Simulation summary

HgZn5S4Te2 (space group R3), applied [11-20]–[0001] shear of +4.5%
functional: PBEsol
total energy per atom referenced to zero strain: 3.089 meV/atom
shear stress τ: 0.957 GPa

Y3Sc2InN6 (space group C2/m)
functional: r2SCAN
remark: without LO-TO splitting
highest Γ-point phonon frequency: 599 cm-1

AgCuBi (space group I4mm), in the AgCuIn lattice
functional: r2SCAN
remark: doubtful: it relaxed to a cell whose proportions differ from the given one's by over 8%
N(E) within ~0.2 eV of EF: 0.249 states/eV per atom
⟨vF⟩: 12.31 10⁵ m/s

Nb2PtCu (space group I4/mmm)
functional: HSE06
V/N: 15 Å3/atom

CaAuLi (space group Imm2), at 4.5 GPa
functional: r2SCAN
N(E) within ~0.2 eV of EF: 0.446 states/eV per atom

WCo2 (space group Immm)
functional: SevenNet-0 (machine-learned potential)
V/N: 12 Å3/atom

Pd4CuGaAs (space group P4/mmm)
functional: HSE06
V/N: 15 Å3/atom

In3PSb2 (space group I-4m2)
functional: r2SCAN
remark: doubtful: the gap is so narrow that the bands may be crossed or inverted
calculated band gap: 0.0 eV

ZrPd2Mg (space group Fm-3m)
functional: revTPSS
E_f: -0.7 eV atom⁻¹

TaNbGe (space group Fmmm), -2% axial strain in the [001] direction
functional: SevenNet-0 (machine-learned potential)
V/N: 17 Å3/atom

Mg3HgSe4 (space group P-43m), +0.8% biaxial strain in the (111) plane
functional: PBEsol
total energy per atom referenced to zero strain: 0.838 meV/atom
mean biaxial stress (tension positive): 0.641 GPa

FeRhPt4 (space group Amm2)
functional: r2SCAN
remark: doubtful
E_f: -0.1 eV atom⁻¹

ordered MgSe0.8Te0.2 (space group R3m)
functional: B1WC
calculated band gap: 2.4 eV

CsRb2K2H5 (space group C2/m)
functional: r2SCAN
isotropic shear modulus μ (Hill approximation): 8.86 GPa
E_Hill: 21.32 GPa
VRH Poisson's ratio: 0.203
polycrystalline P-wave velocity: 3.122 km/s
transverse acoustic velocity vT in polycrystalline form: 1.905 km/s

NaK2I3 (space group I4/mmm)
functional: r2SCAN
average electron effective mass: 0.33 mₑ

Pd2Ga3 (space group P-3m1)
functional: WC
N(E) within ~0.2 eV of EF: 0.286 states/eV per atom

LaFe2Ge2 (space group I4/mmm), uniaxial strain ∥ [100]: +1.6%, transverse dimensions constant
functional: r2SCAN
softest optical mode frequency at q = 0 (negative if unstable): 104.3 cm-1

AuGeSb (space group P2_13)
functional: LDA
remark: doubtful
N(E) within ~0.4 eV of EF: 0.392 states/eV per atom

Cu2HgSnS2Se2 (space group C2)
functional: r2SCAN
E_f: -0.4 eV atom⁻¹

ordered HgS0.25Se0.5Te0.25 (space group I-42m)
functional: rVV10
calculated band gap: 0.0 eV

InGa6As4Sb3 (space group Cm)
functional: r2SCAN+D3(BJ)-ATM
V/N: 26 Å3/atom

Rb2SiH6 (space group Fm-3m)
functional: r2SCAN
E_f: -0.3 eV atom⁻¹

Co4AlGa2Ge (space group Pmmm)
functional: PBEsol+SOC
magnetic moment: 0.2 μB/atom

GeO (space group P4/nmm)
functional: HSE06
calculated band gap: 2.7 eV